First-principles data

Within r²SCAN, a CsCl-type TiRu(110) slab (12.9 Å slab) is found to have a vacuum work function of 4.52 eV.